DFT results

formula & symmetry & case & theory & remark & result \\
\hline
Y2Sc3N5 & R3m & - & MACE-MPA-0 (machine-learned potential) & - & elastic constant C44 29.18 GPa; Poisson's ratio (Hill average) 0.378; longitudinal speed of sound in a polycrystal 6.549 km/s; transverse speed of sound in a polycrystal 2.901 km/s; elastic Debye temperature 385.4 K \\
ordered YSc$_{0.5}$In$_{0.5}$N$_{2}$ & No. 47 & - & DFT-r2SCAN & - & volume 13.5 Å³/atom \\
MgLaCuP2 & P3m1 & -0.8% biaxial strain in the (11-20) plane & DFT-PBEsol & doubtful & mean electronic relative permittivity 14.53; long-wavelength refractive index (mean over directions) 3.812 \\
ZrPd2Mg & P63/mmc & - & DFT-HSE06 & - & theoretical band gap 0.00 eV \\